DFT results

P21/c monoclinic phase of HfO$_2$ with Eu dopants at 6.25% of cation sites and charge-neutralizing O vacancies at 1.56% of sites, stress-free, one quasi-random Hf30Eu2O63 cell
functional: r2SCAN+rVV10
average dynamical charge of Eu, Born (transverse): 3.96 e
average dynamical charge of Hf, Born (transverse): 5.11 e
average dynamical charge of O, Born (transverse): -2.56 e